Computed values

[r²SCAN ΔSCF on r²SCAN+rVV10 geometries] hydroxylated monoclinic HfO2(-111), with 2.3 terminal OH and 2.3 bridging OH per nm², surface Hf atom (bonded to 6 O, and to O of the adsorbate; 1.6 Å below the adsorbate-free surface's top heavy atom; one of 2 alike) beside the adsorbed product of the step O-Hf(OMe)3* + H2O → O-Hf(OH)(OMe)2* + MeOH (earlier: Hf(OMe)4 monomer binds at O-H and loses OMe as MeOH), coverage 0.76 per nm² (remark: its lab check passed, but had no case like this; its calibration, in a metal, may not carry over; the product may have lower forms; less sure for a transition metal in a compound): binding energy Eb of the hafnium 4f7/2 level with respect to the vacuum level of the surface without adsorbates (calibrated to one measured line) = 21.50 eV